First-principles data

Q: What does r2SCAN give for a (11-20) slab of hexagonal yttrium(III) hydride [P6_3cm] (outermost layer a half layer of H, subsurface 3 H)?
A: The surface energy γ is 0.81 J m⁻².